Simulation summary

[r2SCAN+rVV10] atomic H adsorbed on bare Nb(110), coverage 0.81 per nm²: shortest bond from adsorbate H to surface Nb = 2.04 Å